DFT results

Task: estimate the PET-OMAD-S (machine-learned potential) result for Hf2PdCu (space group P4/mmm).
Answer: C44 53.30 GPa, ν_H 0.404, longitudinal acoustic velocity (polycrystalline average) 3.713 km s⁻¹, transverse elastic wave velocity in the polycrystal 1.489 km s⁻¹ and Debye temperature from elastic constants 195.3 K

Q: What does MACE-MPA-0+D3(BJ) (machine-learned potential) give for GeBiSe3 (space group P-31m)?
A: The C44 is 12.20 GPa, the highest zone-center phonon frequency of the computed cell is 292.4 cm^-1 and the ν_H is 0.285.

Task: estimate the PET-MAD-S 1.6 (machine-learned potential) result for Al4BSb5 (space group R3m).
Answer: C44 29.76 GPa, ν_H 0.257, Vickers hardness (empirical model) 4.852 GPa, longitudinal acoustic velocity (polycrystalline average) 4.704 km s⁻¹, transverse elastic wave velocity in the polycrystal 2.692 km s⁻¹ and Debye temperature from elastic constants 295.9 K

Task: estimate the GGA-PBEsol result for Ba3Fe2PbS9 (space group P-3m1).
Answer: C44 -4.23 GPa and largest local magnetic moment (spin contribution) 2.415 μ_B

Task: estimate the PET-OMAD-S (machine-learned potential) result for Nb2MoRu (space group P4/mmm).
Answer: C44 70.40 GPa, ν_H 0.326, longitudinal acoustic velocity (polycrystalline average) 5.819 km s⁻¹, transverse elastic wave velocity in the polycrystal 2.959 km s⁻¹ and Debye temperature from elastic constants 393.1 K

Q: What does MACE-MPA-0 (machine-learned potential) give for MgHfZn (space group P4/nmm) (remark: doubtful: it relaxed to a cell whose proportions differ from the given one's by over 8%)?
A: The C44 is 51.88 GPa, the ν_H is 0.279, the longitudinal acoustic velocity (polycrystalline average) is 3.906 km s⁻¹, the transverse elastic wave velocity in the polycrystal is 2.164 km s⁻¹ and the Debye temperature from elastic constants is 266.8 K.

Task: estimate the MACE-MPA-0 (machine-learned potential) result for Hf8In (space group I4/mmm).
Answer: C44 68.67 GPa, highest zone-center phonon frequency of the computed cell 124.9 cm^-1, ν_H 0.336, longitudinal acoustic velocity (polycrystalline average) 3.618 km s⁻¹, transverse elastic wave velocity in the polycrystal 1.798 km s⁻¹ and Debye temperature from elastic constants 213.9 K

Q: What does PET-OMAD-S (machine-learned potential) give for KBaSb (space group P6_3/mmc)?
A: The C44 is 20.61 GPa, the ν_H is 0.229, the longitudinal acoustic velocity (polycrystalline average) is 3.162 km s⁻¹, the transverse elastic wave velocity in the polycrystal is 1.873 km s⁻¹ and the Debye temperature from elastic constants is 184.6 K.